Calculations on a Zn atom (neighbours O at 1.92 and 1.94 Å; H at 1.53 Å; nearest metal Zn at 2.87 Å; 1.53 Å from the defect) at an O vacancy holding one H (charge -1; as H on metal; the missing O was bonded to 2 In and 1 Zn; nearest metals In at 1.4 Å, In at 2.4 Å, Zn at 2.6 Å, Ga at 3.1 Å and In at 3.7 Å) in low-density amorphous InGaZnO4 (4.75 g/cm³) with r²SCAN ΔSCF (remark: not checked against measurements; a learned potential made the glass; metals trap two of the electrons, and in HSE06 such forms are almost never as stable as charge +1; without the cell's charged background, about 0.2 eV higher per unit of positive charge) yield a XPS chemical shift ΔE_b of the Zn 2p level relative to its mean in the defect-free film of -0.75 eV.